Computed values

* clean InP(001)-2×4 with mixed dimers, reaction GeH4(g) → GeH3* + H* (dissociative adsorption; GeH3 goes to the In atom and H to the P atom) at the two atoms of one dimer (bare In and bare P), 2.77 nm² cell: transition-state theory on rev-vdW-DF2//r²SCAN+rVV10 (remark: r2SCAN+rVV10 missed its lab check on barriers) lg(r/s⁻¹) per vacant site for reaction from the gas phase at 400 °C and 1 Torr -0.9, lg(r/s⁻¹) per vacant site for reaction from the gas phase at 550 °C and 1 Torr 0.0, lg(r/s⁻¹) per vacant site for reaction from the gas phase at 700 °C and 1 Torr 0.8, log10 of the rate constant (s⁻¹) for reaction from the adsorbed state at 400 °C 5.9, log10 of the rate constant (s⁻¹) for reaction from the adsorbed state at 550 °C 7.1, log10 of the rate constant (s⁻¹) for reaction from the adsorbed state at 700 °C 7.9
* ordered Mg₀.₁₂₅Zn₀.₈₇₅Se [F4̄3m], Rh(Mg), ordered alloy, chemical potentials referenced to the elemental phases: rev-vdW-DF2 with HSE06 band edges (remark: not checked against measurements) ΔHf (EF = E_VBM + Eg/2) 3.78 eV, ground-state defect charge for EF − EV = Eg/2 0.00 e
* HfO₂ glass, reaction Hf-O + H2S → Hf-SH + H-O of one molecule with one Hf-O bond, at one 2.08 Å bond picked for a low transition state and for a low product, with the attacked Hf bonded to 6 O, and the leaving O to 3 Hf at angles of 106° and 147° to the bond, with the molecule beside it, before it reacts: r²SCAN+rVV10 (remark: a learned potential made the glass; other bonds change too) Hf(attacked)–O(leaving) distance 2.08 angstrom, distance from the molecule-derived S to the attacked Hf site 2.76 angstrom, separation between the incoming molecule's S and the transferred H 1.38 angstrom, distance d(O–H) between the leaving and transferred atoms 3.04 angstrom
* the reaction Ti(CH3)2Cp2(g) + 2 SiH4(g) → TiSi2(s) + 4 C2H2(g) + 4 CH4(g): optB88-vdW//rev-vdW-DF2 (remark: this method missed its lab check, putting depositions too far uphill) E_elec(products) − E_elec(reactants) 4.75 eV, ΔG at 200 °C with each gas at 1 bar 1.19 eV, ΔG at 300 °C with each gas at 1 bar 0.43 eV, ΔG at 400 °C with each gas at 1 bar -0.33 eV